{"formula": "O1 Sn3 Zr5", "sg": "P63/mcm", "xc": "DFT-r2SCAN", "energy of formation [eV per atom]": -1.1}
{"formula": "Ta2S", "sg": "Pbcm", "xc": "DFT-r2SCAN", "bulk modulus [GPa]": 159}
{"formula": "ordered GaAs0.25P0.75", "sg": "P-43m", "xc": "DFT-HSE06", "calculated least direct gap [eV]": 1.94}
{"formula": "Nd1 O3 Rh1", "sg": "Cmcm", "xc": "DFT-r2SCAN", "energy of formation [eV per atom]": -2.3}
{"formula": "Cu1 Rb1 S4 Y2", "sg": "Cmcm", "xc": "DFT-HSE06", "calculated band gap [eV]": 2.0}
{"formula": "Ba1 P2 Si1", "sg": "C2/c", "xc": "DFT-r2SCAN", "volume [Å³ per atom]": 25}
{"formula": "KNd2Co2Si2", "sg": "I4/mmm", "xc": "r²SCAN+rVV10", "volume [Å³ per atom]": 25}
{"formula": "As4 Co1 Mn3", "sg": "P-3m1", "xc": "DFT-r2SCAN", "bulk modulus [GPa]": 80}
{"formula": "Be3 Hg1 Te4", "sg": "Pmn21", "xc": "r²SCAN+rVV10", "bulk modulus [GPa]": 56}
{"formula": "AuReN2", "sg": "P63/mmc", "xc": "DFT-r2SCAN", "bulk modulus [GPa]": 274}
{"formula": "Ca1 Ga1 I3", "sg": "Pnma", "case": "neutral missing Ga atom", "xc": "DFT-r2SCAN", "change of the net moment by a vacancy [μB]": 1}
{"formula": "Ba6 Hf3 S13", "sg": "P2", "xc": "r²SCAN+rVV10", "net moment [μB per atom]": 0.0}